Computed values

Ta5Mo3 [R32] by PET-OMat-S (machine-learned potential) (remark: without LO-TO splitting) => highest-frequency Γ mode without LO–TO splitting 243 cm-1
Y2Sc4InN7 [R3m] by PBE => m_e* 0.32 m_0
γ-WO3, under biaxial strain of -1% in the (001) plane by PBEsol => total energy per atom referenced to zero strain 0.653 meV atom⁻¹, mean in-plane stress (negative in compression) -0.540 GPa
Co [Fm-3m] by SevenNet-l3i5 (machine-learned potential) => energy with respect to the hexagonal close-packed structure 4.26 meV atom⁻¹
In3NPAs [P3m1], -1.5% axial strain in the [0001] direction by PBEsol => DOS within ~0.2 eV of E_F 0.122 states/eV per atom
CoAg4Al7 [P2/m], under 4 GPa by PBE => DOS within ~0.4 eV of E_F 0.400 states/eV per atom
TiPtSi2 [Pm], +2% uniaxial strain along [100] by PBEsol => atomic volume 15.2 A^3/atom
orthorhombic PtSi, -3.6% (001) biaxial strain, out-of-plane dimension fixed by PBE (remark: doubtful: the k-mesh, or the interpolation on it, may be too coarse) => DOS within ~0.2 eV of E_F 0.218 states/eV per atom
Li2TaSbO6 [R3], at 9 GPa by PBE (remark: without LO-TO splitting) => highest-frequency Γ mode without LO–TO splitting 860 cm-1
RuFeTe4 [P2/m], -1% axial strain in the [010] direction by PBEsol => total energy per atom referenced to zero strain 1.147 meV atom⁻¹, axial stress under uniaxial loading (tensile positive) -1.679 GPa
RuBiO3 [R-3] by optB88-vdW => magnetic moment per atom 0.20 μ_B/atom
B3Sb2As [Imm2] by LDA => m_e* 0.29 m_0
GaBi [Pm-3m] by PBE => atomic volume 26.0 A^3/atom
D03 Mn3Ga by PBE (remark: not the ground state) => DOS within ~0.2 eV of E_F 1.219 states/eV per atom, Fermi velocity averaged over the Fermi surface 1.496 10⁵ m/s, spin polarization ratio near the Fermi energy 7.84 %, maximum local spin moment 1.175 μ_B; vs measured: Mn3Ga (D0_22, I4/mmm): ordered moment 3.29 μB (for Mn, 2b site, total magnitude, tilted 21 deg from c-axis, neutron diffraction)
MgSn2Cd2S5 [Imm2], under biaxial strain of -0.8% in the (010) plane by LDA => theoretical band gap 0.00 eV
Ni2CuAg [F-43m] by r2SCAN+rVV10 (remark: doubtful: it includes the strain energy of another functional's geometry) => ΔH_f 0.27 eV per atom
Nb3VC3Si [P3m1] by PET-OMAD-S (machine-learned potential) => ΔH_f -0.61 eV per atom
IrRh2NiAl4 [Pmm2] by LDA (remark: doubtful: it includes the strain energy of another functional's geometry) => ΔH_f -0.96 eV per atom
Al4SbPS3 [P-6m2] by PBE => mass density 3.120 g/cc, mean distance to the closest neighbouring atom 2.456 angstrom, a-axis length 7.669 angstrom, unit cell dimension c 3.728 angstrom, avg. NN distance at the Sb site (6 neighbors) 2.787 angstrom
RbLiH2 [P4/mmm] by PBE+SOC => atomic volume 20.3 A^3/atom
ordered Na0.5Li2.5Bi [P3m1] by LDA (remark: without LO-TO splitting) => highest-frequency Γ mode without LO–TO splitting 389 cm-1
TiSi2 [Fm-3m] by PBEsol => DOS within ~0.2 eV of E_F 1.075 states/eV per atom, Fermi velocity averaged over the Fermi surface 3.510 10⁵ m/s, spin polarization ratio near the Fermi energy 10.89 %, maximum local spin moment 0.177 μ_B
ordered W0.2Mo0.8As0.8P0.2 [Cm], under biaxial strain of +1.6% in the (001) plane by PBEsol => maximum distance from P to its first-shell neighbors 2.503 angstrom, out-of-plane strain ε_⊥ for the (001) orientation -1.167 %
ordered Mg0.25Hg0.375Zn0.375S [P3m1], under biaxial strain of -2% in the (0001) plane by PBE => theoretical band gap 0.35 eV